DFT results

α-Fe (001) surface, 7.2 Å film by PBE => net magnetic moment μ 2.57 μB per atom
FeAlF5 (100) surface in Immm, no. 71, 5.4 Å film by PBEsol => net magnetic moment μ 0.57 μB per atom
TiIn3O6 in R3, no. 146 by PBE => net magnetic moment μ 0.04 μB per atom
TiCrN2 (110) surface in P4/mmm, no. 123, 8.3 Å film by LDA => net magnetic moment μ 0.57 μB per atom
BaSrCuWO6 in I-4, no. 82 by TPSS => net magnetic moment μ 0.10 μB per atom
CoNi (11-20) surface in R-3m, no. 166, 4.9 Å film by LDA => net magnetic moment μ 1.21 μB per atom
CoRhAl (11-20) surface in P3m1, no. 156, 5.4 Å film by revPBE => net magnetic moment μ 0.62 μB per atom
VNbO4 in Pmma, no. 51 by PBEsol+U => net magnetic moment μ 0.33 μB per atom
MoNiSi in F-43m, no. 216 by AM05 => net magnetic moment μ 0.47 μB per atom
pyrite CoS2 by PBE => net magnetic moment μ 0.30 μB per atom [expt.: saturation moment per atom = 0.27 μB (pyrite)]
BaCo2As2 (101) surface in I4/mmm, no. 139, 3.7 Å film by PBEsol (remark: doubtful) => net magnetic moment μ 0.35 μB per atom
VSnSe4 in P2/m, no. 10 by PBE+D3(BJ) => net magnetic moment μ 0.14 μB per atom
MnFePBr in Pmm2, no. 25, two-dimensional crystal, 4 layers by rVV10 => net magnetic moment μ 0.98 μB per atom
Ni (111) surface, 16.2 Å film by PBEsol => net magnetic moment μ 0.65 μB per atom
Fe2NiSi in F-43m, (110) surface, 3.9 Å film by PBEsol => net magnetic moment μ 1.22 μB per atom
Fe2CoNi in P4/mmm, no. 123 by PBEsol => net magnetic moment μ 1.99 μB per atom
Co (111) surface in Fm-3m, no. 225, 8.0 Å film by PW91 => net magnetic moment μ 1.65 μB per atom
spinel-type Fe2AlO4 by PBE => net magnetic moment μ 1.29 μB per atom
PdNi in R-3m, no. 166 by PBE => net magnetic moment μ 0.53 μB per atom
MnBi in P63/mmc, (11-20) surface, 8.6 Å film by LDA => net magnetic moment μ 1.74 μB per atom
CrSiTe3 in R-3, sheet, 1 layer by rev-vdW-DF2 => net magnetic moment μ 0.60 μB per atom
L12 Fe3Ni (111) surface, 4.0 Å film by PBE => net magnetic moment μ 2.16 μB per atom
Sr2HfRuO6 in I4/m, no. 87 by PBE => net magnetic moment μ 0.20 μB per atom
TaFe in Pm-3m by WC => net magnetic moment μ 0.43 μB per atom